tetragonal CsAg2In2As3 (space group P-4m2) (-0.75% biaxial strain in the (001) plane) was studied in SevenNet-0 (machine-learned potential), where its strain energy E_s equals 0.335 meV per atom and its mean biaxial stress (tension positive) equals -0.246 GPa.
monoclinic Hg6S2SeTe3 (space group Cm) (+2% biaxial strain in the (001) plane, other dimensions held) was studied in MACE-MPA-0+D3(BJ) (machine-learned potential), where its strain energy E_s equals 6.802 meV per atom and its mean biaxial stress (tension positive) equals 1.686 GPa.
Within GFN1-xTB (tight binding), monoclinic ordered In0.2Ga0.6Al0.2N (space group Cm) (+2% uniaxial strain along [100]) is found to have a strain energy E_s of 2.379 meV per atom and a uniaxial stress (tension positive) of 2.799 GPa.
MgHg4S5 (space group I-4) (-3% uniaxial strain along [110]) was studied in r2SCAN, where its strain energy E_s equals 2.428 meV per atom and its uniaxial stress (tension positive) equals -0.950 GPa.